{"compound": "TiNiAl", "space_group": "P3m1", "method": "MACE-MPA-0 (machine-learned potential)", "V/N [Å3/atom]": 14.1}
{"compound": "hexagonal close-packed Nb", "method": "LDA", "density of electronic states g(E) within roughly 0.2 eV on either side of the Fermi level [states/eV per atom]": 1.317, "average Fermi velocity [10⁵ m/s]": 5.018}
{"compound": "orthorhombic BaSrZr2O6", "space_group": "Pmm2", "method": "LDA", "computed band gap [eV]": 3.24}
{"compound": "orthorhombic ZrTiO4", "space_group": "Cmmm", "system": "uniaxially strained by -1.5% along [001]", "method": "PBE", "lattice constant a [Å]": 6.750, "length of lattice vector b [Å]": 6.805, "unit-cell edge length c [Å]": 3.086, "D_calc [g/cc]": 4.758, "avg. NN distance rNN [Å]": 2.004, "shortest Ti–X distance (X in the first shell) [Å]": 1.985, "measured": "unstrained ZrTiO4 (orthorhombic, Pbcn): density = 5.15 g/cm³ (theoretical density from unit cell)"}